Compound	Space group	Theory	Result	expt.
cobalt phosphide (Co2P)	Pnma	r2SCAN	E_form -0.40 eV/atom	formation enthalpy = -44.8 kcal/mol (298 K)
tantalum niobium boride (TaNbB4)	P6/mmm	PBE	net spin moment 0.00 μ_B/atom	-
rubidium magnesium hydride (RbMgH3)	Pm-3m	r2SCAN	mean atomic volume 13.8 Å^3/atom	-
Pr-Mg-Pt compound PrMg5Pt3	Amm2	PBEsol	E_form -0.69 eV/atom	-